formula	case	method	remark	activation barrier from reactants adsorbed at infinite separation [eV]
step TiHF3* + H* → TiF3* + H2* on the Al-terminated γ-TiAl(110) surface	-	r2SCAN+rVV10//rev-vdW-DF2	the same calculation in rev-vdW-DF2 missed its lab check; the saddle is only one stage's, and another may be higher; DFT didn't follow the whole path; the slab's lower magnetic state isn't used	1.41
the reaction TiCl* + H* → Ti* + HCl* on Si-terminated C49-TiSi2(021) (axes a < c < b)	-	RPBE//rev-vdW-DF2	-	2.55
reaction Ru(dmbd)(CO)3* + O* → Ru(dmbd)(CO)2* + CO2* on Ru(10-11)	dmbd: 2,3-dimethylbutadiene	r2SCAN+rVV10//rev-vdW-DF2	the same calculation in rev-vdW-DF2 missed its lab check; only an estimate, as no saddle converged	1.80
reaction Rh(Me-amd)(CO)2* + O* → Rh(Me-amd)(CO)* + CO2* on Rh(111)	Me-amd: N,N'-dimethylacetamidinate	r2SCAN+rVV10//rev-vdW-DF2	the same calculation in rev-vdW-DF2 missed its lab check; the saddle is only one stage's, and another may be higher; DFT didn't follow the whole path; the slab's lower magnetic state isn't used	1.78
reaction Ti(N(CH3)2)2Cl* + AlH(CH3)2Cl* → Ti(N(CH3)2)2(CH3)Cl* + AlH(CH3)Cl* on Al-terminated Al3Ti(110)	-	r2SCAN+rVV10//rev-vdW-DF2	the same calculation in rev-vdW-DF2 missed its lab check	0.82
the reaction Ti(N(CH3)2)2(NH)* + H* → Ti(N(CH3)2)(NH)* + HN(CH3)2* on N/Ti-terminated TiN(100)	-	RPBE//rev-vdW-DF2	the saddle is only one stage's, and another may be higher; DFT didn't follow the whole path	1.18
reaction CHCHCHCCHO* + O* → CCHCHCCHO* + OH* on the Ir(111) surface	-	rev-vdW-DF2	this method missed its lab check	1.46
reaction of adsorbed SiH4 with adsorbed Cl to form adsorbed SiH3 and adsorbed HCl on the Si-terminated (10-12) facet of NbSi2	-	rev-vdW-DF2	this method missed its lab check; only an estimate, as no saddle converged	1.42
reaction MoO2I2* + Si* → MoO2I* + SiI* on the Mo(110) surface	-	optB88-vdW//rev-vdW-DF2	the same calculation in rev-vdW-DF2 missed its lab check	1.37
cyclo[C(O)CCHCHCHCHCHCH]* + O* → cyclo[C(O)CCCHCHCHCHCH]* + OH* on Cu(111)	-	r2SCAN+rVV10//rev-vdW-DF2	the same calculation in rev-vdW-DF2 missed its lab check	1.41
step W(OH)Cl4* + H* → WCl4* + H2O* on the Si-terminated (112) facet of the tetragonal phase of WSi2	-	optB88-vdW//rev-vdW-DF2	the same calculation in rev-vdW-DF2 missed its lab check; the surface itself rearranges; a lower path, on which other bonds change too, may exist; a much lower path may exist; only an estimate, as no saddle converged; a reactant or product has no intact minimum; further bonds break past the saddle	2.98
reaction N2H4* + O* → NH2NH* + OH* on the W(110) surface	-	optB88-vdW//rev-vdW-DF2	the same calculation in rev-vdW-DF2 missed its lab check; the barrier may be too low, as DFT didn't follow the whole path	0.59
surface reaction Al(CH3)3I(ads) + TaI4(ads) → Al(CH3)2I(ads) + Ta(CH3)I4(ads) on Al-terminated Al3Ta(110)	-	optB88-vdW//rev-vdW-DF2	the same calculation in rev-vdW-DF2 missed its lab check; only an estimate, as no saddle converged; further bonds break past the saddle	1.28
β-Mo2N(001) surface reaction Mo(OH)N(ad) + H(ad) → MoN(ad) + H2O(ad) (Mo/N termination)	-	rev-vdW-DF2	this method missed its lab check; the program warned about an electronic state; the saddle is only one stage's, and another may be higher; DFT didn't follow the whole path	2.28
the reaction MoO2Br2* + SiH3* → MoO2Br* + SiH3Br* on Si-terminated hexagonal MoSi2(10-11)	-	RPBE//rev-vdW-DF2	-	1.44
reaction of adsorbed MoF2 with adsorbed H to form adsorbed MoF and adsorbed HF on the Si-terminated (110) facet of Mo3Si	-	rev-vdW-DF2	this method missed its lab check; the saddle is only one stage's, and another may be higher; DFT didn't follow the whole path	1.25
reaction CH3CH* + O* → CH3C* + OH* on the Co(0001) surface	-	optB88-vdW//rev-vdW-DF2	the same calculation in rev-vdW-DF2 missed its lab check	1.09
reaction CH2NC* + O* → CHNC* + OH* on the Ni(111) surface	-	optB88-vdW//rev-vdW-DF2	the same calculation in rev-vdW-DF2 missed its lab check	1.63